Simulation summary

According to r2SCAN+rVV10, a slab model of the orthorhombic Pca21 ZrO2 (100) surface (free-standing, 6 cation layers) (polar axis c, at +1.5% biaxial strain, bare) (remark: not checked against measurements) has an in-plane normal stress of the equally strained bulk along the 5.14 Å lattice vector (positive in tension) of 6.29 GPa, a bulk stress σ_yy at the same strain (y in-plane and perpendicular to the 5.14 Å cell edge, tension positive) of 6.48 GPa and a magnitude of the in-plane shear stress along the 5.14 Å cell edge in the bulk crystal at the same strain of 0.01 GPa.